Computed values

At the r2SCAN meta-GGA level, InGaAsP (space group R3m) shows a bulk modulus K of 73 GPa.
According to r2SCAN+U, CrLi3O6V2 (space group C2/m, no. 12) has a bulk modulus K of 132 GPa.
According to r2SCAN meta-GGA, double perovskite Ca2LuNbO6 has a bulk modulus K of 157 GPa.
At the r2SCAN+rVV10 level, BaGaN (space group Cmcm, no. 63) shows a bulk modulus K of 58 GPa.
According to r2SCAN meta-GGA, BeCd4Te5 (space group R3m, no. 160) has a bulk modulus K of 42 GPa.
At the r2SCAN+U level, Al15Cu8O32Rh (space group C2/m, no. 12) shows a bulk modulus K of 203 GPa.
At the r2SCAN+U+rVV10 level, InMoO3 (space group P21/m, no. 11) shows a bulk modulus K of 90 GPa.
According to r2SCAN meta-GGA, AuTe4Y5 (space group I4/m, no. 87) has a bulk modulus K of 59 GPa.
At the DFT-LDA level, AlNTi3 (space group Cmcm, no. 63) shows a bulk modulus K of 164 GPa.
According to r2SCAN+rVV10, BiP2S6Tl (space group P21, no. 4) has a bulk modulus K of 26 GPa.
At the r2SCAN meta-GGA level, Pd15Sb (space group P4/mmm) shows a bulk modulus K of 179 GPa.
According to r2SCAN meta-GGA, Au5Pd2Zn (space group P4mm, no. 99) has a bulk modulus K of 154 GPa.
At the r2SCAN meta-GGA level, CdMgO4Pb (space group P4122, no. 91) shows a bulk modulus K of 127 GPa.
At the r2SCAN meta-GGA level, monoclinic Nb12O29 shows a bulk modulus K of 169 GPa.
According to r2SCAN meta-GGA, Fe14GaV (space group Cmmm, no. 65) has a bulk modulus K of 166 GPa.
According to r2SCAN meta-GGA, BaPd2PbAs (space group I4/mmm) has a bulk modulus K of 76 GPa.